Crystal; Symmetry; Case; Theory; Result
In2Ga3P5; Cm; +1.2% uniaxial strain along [010]; GFN1-xTB (tight binding); V/N 23.8 A^3/atom
SrPd2Si2; P4/nmm, no. 129; -; PBEsol; "elastic modulus C33 154.0 GPa; elastic modulus C44 55.12 GPa; Voigt-Reuss-Hill Poisson ratio ν_VRH 0.333; polycrystalline longitudinal elastic wave velocity vl 4.952 km/s; vt (polycrystal) 2.479 km/s; Debye temperature derived from elastic moduli 315.6 K"